Calculated properties

Crystal	Symmetry	System	Functional	Remark	Result
CoH(PF3)4* → CoH(PF3)3* + PF3* on the (100) face of CoSi, Co/Si-terminated, with 2.6 PF3 nm⁻² preadsorbed	-	1.56 nm² surface supercell	r2SCAN+rVV10//rev-vdW-DF2	the same calculation in rev-vdW-DF2 missed its lab check on clean surfaces' barriers; the energy of spin polarization is rev-vdW-DF2's; an earlier saddle may be higher; the slab's lower magnetic state isn't used	activation barrier from the adsorbed reactant 0.05 eV
Sn on Ga's site with added H near the interface of amorphous SiO2 on β-Ga2O3(-201)	-	2.6 Å on the β-Ga2O3 side of interface 1	DFT (r2SCAN)	one site in one model; includes a wider rearrangement of the stack; not checked against measurements	binding energy (positive if bound) relative to interstitial H 5.2 Å into the β-Ga2O3 (Fermi level at the CBM of β-Ga2O3) 0.17 eV
gaseous HfF4(NCMe)	-	name: (acetonitrile)tetrafluorohafnium	G0W0@ωB97X-D3(BJ)//ωB97X-D3(BJ)	not checked against measurements	binding energy of occupied level 7 (counted from the highest, with levels of like energy grouped) 15.4 eV; binding energy of occupied level 8 (counted from the highest, with levels of like energy grouped) 16.7 eV; binding energy of occupied level 9 (counted from the highest, with levels of like energy grouped) 17.5 eV; binding energy of occupied level 10 (counted from the highest, with levels of like energy grouped) 19.0 eV; binding energy of occupied level 11 (counted from the highest, with levels of like energy grouped) 26.5 eV; binding energy of occupied level 12 (counted from the highest, with levels of like energy grouped) 30.5 eV
intermediate formed when HBr oxidatively adds to Mo(CO)5 in the gas phase to afford MoHBr(CO)5	-	in the singlet state, with the new bonds and those yet to be cleaved	PBE0-D3(BJ)//ωB97X-D3(BJ) (ωB97X-V for some structures)	not checked against measurements	enthalpy at 298 K relative to the separated reactants -49.8 kJ/mol
In-Ga-O in the amorphous phase (In:Ga at. ratio 1:2)	-	In atom (with a share of the trapped electrons; neighbours O at 2.15, 2.23, 2.25 and 2.31 Å; nearest metal Ga at 2.74 Å; 1.59 Å from the defect) at an O vacancy (charge 0; the missing O was bonded to 1 In and 2 Ga; nearest metals In at 1.6 Å, Ga at 1.7 Å, Ga at 2.4 Å, Ga at 3.2 Å and Ga at 3.7 Å)	HSE06 ΔSCF on r2SCAN geometries	not checked against measurements; a learned potential made the glass	core-level In 3d binding-energy shift (relative to its element's mean in the defect-free film) -0.17 eV
SiHF(a) → SiF(a) + H(a) on the Ir(100) facet	-	-	harmonic transition-state theory on RPBE//rev-vdW-DF2	the saddle is mainly another motion than the bond's breaking	log10 of the forward rate constant in s⁻¹ (200 °C) 12.3; log10 of the forward rate constant in s⁻¹ (300 °C) 12.3; log10 of the forward rate constant in s⁻¹ (400 °C) 12.3; log10 of the backward rate constant in s⁻¹ (300 °C, per site at unit coverages) -1.4
near-interface V_Ga at SiO2/GaN(1-100)	-	in GaN, 6.2 Å from interface 2, bonded to 4 N atoms	HISS	one site in one model; a metastable level in HSE06; the defect moves or rebonds away from this site; a broken-symmetry spin state; the same calculation in HSE06 missed its lab check	transition level above valence band of GaN (+2/+1) 0.68 eV
Si0.5Ge0.5(100)-2×1 with one H saturating the dangling bond of each dimer atom	-	etch step (*Ge)(*Si)(*SiH)GeH + H2O(g) → (*Ge)(*Si)GeH(OH) + *SiH2 (H2O breaking the Ge-Si dimer bond), at the Ge initially bonded to H (1.54 Å), Si (2.40 Å), Si (2.46 Å) and Ge (2.44 Å), breaking its 2.46 Å bond, 1.22 nm² cell	rev-vdW-DF2//r2SCAN+rVV10	r2SCAN+rVV10 missed its lab check on barriers; one random arrangement of the alloy	activation barrier (from the adsorbed state) 1.36 eV; transition-state energy (relative to the separated reactants) 1.14 eV; reverse barrier 1.19 eV; overall barrier (largest rise from any state to a later one) 1.36 eV
interstitial carbon near the 4H-SiC(0001)/Al2O3 interface	-	interface 1 between 4H-SiC (Si face, (0001)) and amorphous Al2O3, 1.1 Å into the Al2O3, bonded to 1 Al + 2 O at charge +2, to 3 Al + 1 O at charge -2	hybrid DFT (HSE06)	one site in one model	net spin moment (charge state +2) 0.00 μB; length of the C atom's shortest bond, to O (charge state +2) 1.280 Å; intrinsic atomic orbital (IAO) charge of the C atom (charge state +2) 0.31 e
SiH3N(CH3)2* dissociation to SiH2N(CH3)2* + H* on the (111) face of Si-terminated CoSi2 carrying 1.8 PF3 per nm²	-	1.12 nm² surface supercell	optB88-vdW//rev-vdW-DF2	the same calculation in rev-vdW-DF2 missed its lab check on clean surfaces' barriers; any barrier to entering the layer is left out	energy of the transition state relative to the gas-phase reactant -0.41 eV
α-cristobalite SiO2(101) surface with 4.9 single silanol groups per nm²	-	C atom (bonded to 3 H and C; 2.6 Å above the adsorbate-free surface's top heavy atom) of intact adsorbed AlEt2Cl, θ = 0.61 nm⁻²	HSE06 ΔSCF on r2SCAN+rVV10 geometries	its lab check passed, but had no case like this	core-level C 1s binding energy (from the vacuum level of the adsorbate-free surface, calibrated to one measured line) 289.56 eV
Co_6/AlN(10-10) (clean surface)	-	lowest-energy structure lying parallel to the surface	r2SCAN+rVV10	the flat form isn't level	shortest Co-Co distance within the cluster 2.21 Å; shortest distance to a surface N atom 1.87 Å; net Bader charge on the cluster -0.10 e; net Hirshfeld spin moment on the cluster 12.4 μB; adhesion energy against the free cluster frozen in this shape (positive if bound) 9.55 eV
amorphous 2:3:1 indium-gallium-zinc oxide	-	In atom (bonded to 5 O; 3.94 Å from the defect) at an O vacancy holding two H (charge +2; as one H on metal and a hydroxyl; the missing O was bonded to 1 In and 2 Ga; nearest metals Ga at 1.9 Å, In at 2.1 Å, Ga at 2.5 Å, In at 3.1 Å and Ga at 3.5 Å)	DFT (r2SCAN)	such values missed their lab check, which had only other elements; a learned potential made the glass	quadrupole coupling C_Q of ¹¹⁵In 219 MHz; field-gradient asymmetry η 0.47
N3Nb4	#139	H bound to the N vacancy, energetically most favorable N site, H adjacent to 6 Nb	DFT (r2SCAN)	not checked against measurements; a site further from the vacancy may bind it more	binding energy of interstitial H to the vacancy (positive if they attract, without zero-point energy) 0.04 eV; binding energy of interstitial H to the vacancy (positive if they attract, with zero-point energy) 0.01 eV
A-type La2O3	-	complex of Hf replacing La and Hf replacing La (Hf(La)–Hf(La)), charge -1, spin 1/2, about C1 symmetry, nucleus: La with 7 O at 2.31 to 2.79 Å, 3.84 Å from the atom with the most spin	hybrid DFT (HSE06)	this charge is never the stable one; the cell is far too small for this state	net spin on the atom (in its Voronoi cell) 0.005 electrons; net d spin on the atom (in its PAW sphere) 0.003 electrons; net f spin on the atom (in its PAW sphere) 0.002 electrons
HfO2 (Pca2₁) doped with Ti at 6.25% of the cation sublattice	-	(001) film with εxx = εyy = +2% in the film plane, one Hf30Ti2O64 SQS supercell, all polar units switched together via the tetragonal phase	DFT-PBEsol	not checked against measurements; the tetragonal structure is no minimum here, so the path may pass by others	energy of the reversed state relative to the start, with the dopants left in place 2.4 meV per formula unit; spontaneous polarization (half the charge switched along c) 44.6 μC/cm²
*Mo(PF3)2 → *Mo(PF3) + *PF3 on the Si-terminated (110) facet of Mo5Si3	-	-	harmonic transition-state theory on rev-vdW-DF2	this method missed its lab check on barriers; a ligand is bound by another atom than usual; an earlier saddle may be higher	log10 of the backward rate constant in s⁻¹ (300 °C, per site at unit coverages) 0.4
orthorhombic Hf0.5Zr0.5O2(100) on amorphous SiO2	-	Si atom (bonded to 4 O at 1.53 to 1.78 Å; 2.6 Å from the defect's centre; 3.3 Å into the amorphous SiO2 from the interface) at an O vacancy (charge +2; 3.0 Å into the amorphous SiO2 from the interface) in a stack	r2SCAN ΔSCF on HSE06 geometries	atoms' shifts narrowly missed their lab check; one small model of the interface; the alloy is an ordered stand-in; the frozen core made Si's shifts 12% too large in test molecules	core-level Si 2p binding-energy shift (relative to the same atom without the defect) 1.96 eV
dissociation of adsorbed Al(CH3CH(CH2)CH3)(Cp) into adsorbed Al(CH3CH(CH2)CH3) and adsorbed Cp on the Al/Ir-terminated IrAl(110) surface	-	-	harmonic transition-state theory on r2SCAN+rVV10//rev-vdW-DF2	the same calculation in rev-vdW-DF2 missed its lab check on barriers; an adsorbate's ring lies on the surface, and has nearly left its metal; the saddle is mainly another motion than the bond's breaking	log10 of the forward rate constant in s⁻¹ (200 °C) 5.2; log10 of the forward rate constant in s⁻¹ (300 °C) 6.7; log10 of the forward rate constant in s⁻¹ (400 °C) 7.8
hydroxylated α-Al2O3(0001) surface with 15.3 bridging OH groups per nm²	-	S atom (in a molecule with no bond to the surface; bonded to H and C; accepting an H bond from O, donating an H bond to O) of intact adsorbed PhSH, θ = 0.73 nm⁻²	r2SCAN ΔSCF on r2SCAN+rVV10 geometries	not checked against measurements	core-level S 2p3/2 binding-energy shift (relative to S bonded to H and C in gaseous PhSH) -1.50 eV; initial-state part of the S 2p3/2 shift (relative to S bonded to H and C in gaseous PhSH) -0.55 eV; final-state (screening) part of the S 2p3/2 shift (relative to S bonded to H and C in gaseous PhSH) -0.95 eV
Ga-Zn-O in the amorphous phase (Ga:Zn at. ratio 1:1)	-	O atom (of a hydroxyl; neighbours Ga at 1.85 Å (which has 4 O), Zn at 1.97 Å (4 O); H at 0.971 Å; 0.97 Å from the defect) at interstitial H (charge +1; as a hydroxyl; nearest metals Ga at 2.4 Å, Zn at 2.6 Å, Ga at 2.7 Å, Zn at 2.9 Å and Ga at 3.1 Å)	DFT (r2SCAN)	such values missed their lab check; a learned potential made the glass	quadrupole coupling C_Q of ¹⁷O 6.95 MHz; field-gradient asymmetry η 0.80
In-Ga-O in the amorphous phase (In:Ga at. ratio 1:1)	-	In atom (bonded to 6 O at 2.11 to 2.35 Å), pristine, quenched model 6	HSE06 on r2SCAN geometries	such values missed their lab check, which had only other elements; a learned potential made the glass	quadrupole coupling C_Q of ¹¹⁵In 279 MHz
hydroxylated rutile-phase SnO2(110) with 4.7 on-top OH and 4.7 bridging OH per square nanometre	-	surface Sn atom (bonded to 5 O, and to O of the adsorbate; 2.0 Å below the adsorbate-free surface's top heavy atom) beside the adsorbed product of the step OH* + CF3COOH → O2CCF3* + H2O, θ = 0.78 nm⁻²	r2SCAN ΔSCF on r2SCAN+rVV10 geometries	its lab check passed, but had no case like this; its calibration, in a metal, may not carry over; the product may have lower forms	core-level Sn 3d5/2 binding energy (from the vacuum level of the adsorbate-free surface, calibrated to one measured line) 492.41 eV
initially bare NiAl(110), after adsorbing 26.0 O per nm²	-	0.92 nm² cell	r2SCAN+rVV10	a rebuilt layer, which a real surface needn't reach; from a provisional projection	mean ICOHP of the intact back bonds to Al after the modification (surface Ni bonded to 1 O of the added atoms) -1.20 eV